DFT results

| Crystal | Space group | Case | Functional | Remark | Result |
|---|---|---|---|---|---|
| C5 Fe1 S5 | C2/c, #15 | at 4 GPa | rVV10 | doubtful: two programs disagree under rVV10 | mean electron mass 4.68 electron masses |
| Bi1 P1 Zn1 | P3m1, #156 | - | HSE12 | - | volume 21 Å³ per atom |